Computed values

* sapphire (alumina), germanium–vacancy complex (Ge_Al–V_O), charge -2, spin 1/2, about C1 symmetry, nucleus: Al with 5 O at 1.87 to 2.05 Å, 2.34 Å from the atom with the most spin: r2SCAN on HSE06 geometries ²⁷Al quadrupolar coupling constant -16.1 MHz, N↑ − N↓ in the atom's Voronoi cell 0.040 electrons
* aluminum nitride, phosphorus at the aluminum position, charge +1, spin 1/2, about Cs symmetry, nucleus: Al with 4 N at 1.87 to 1.93 Å, 3.18 Å from the atom with the most spin: HSE06 hybrid DFT (remark: this charge is never the stable one) ²⁷Al quadrupolar coupling constant 4.28 MHz, η_EFG 0.71, N↑ − N↓ in the atom's Voronoi cell 0.026 electrons, s contribution to the site's PAW-sphere spin magnetisation 0.008 electrons, p-orbital spin population in the atom's PAW sphere 0.009 electrons, d-projected spin magnetization within the atom's PAW sphere 0.002 electrons